Formula  Case  Theory  Mean lateral stress (at the highest normal stress, tension positive) [GPa]  Shear stress on the boundary plane (at the highest normal stress) [GPa]
Si substituting for Mo at the Σ9 (114)[1-10] symmetric tilt grain boundary in bcc Mo  one Si atom per 0.21 nm² of GB area, tension normal to the GB at 0 K, lateral lattice parameters fixed, 36-site bicrystal, minimum width 4.5 Å, GB spacing 14 Å  DFT (r2SCAN)  14.6  0.0